DFT results

K2Mo3As3 (P-6m2, hexagonal) by r²SCAN+rVV10 → E_form -0.42 eV per atom
ScNi2Ge2Si (I4/mmm, tetragonal) by r²SCAN → E_form -0.57 eV per atom
V3Cr2Ru3 (Immm) by r²SCAN → E_form -0.19 eV per atom
Hf6RuRh5 (Cmmm, orthorhombic) by r²SCAN → E_form -0.87 eV per atom
BaPbIn2Br6 (R3, rhombohedral) by r²SCAN+rVV10 → E_form -1.29 eV per atom
TmCr2Si2 (I4/mmm) by r²SCAN → E_form -0.56 eV per atom
Na15Sn4 (I-43d) by r²SCAN → E_form -0.21 eV per atom
perovskite CdVO3 by r²SCAN+U → E_form -2.02 eV per atom
Cr3Fe (P2/m, monoclinic) by r²SCAN → E_form 0.20 eV per atom
RaTiTeO6 (P-31c) by r²SCAN → E_form -2.42 eV per atom
NiTeO4 (P2/m, monoclinic) by r²SCAN+U+rVV10 → E_form -1.06 eV per atom
C18H34N4O6 (P-1, triclinic) by r²SCAN+rVV10 → E_form -0.38 eV per atom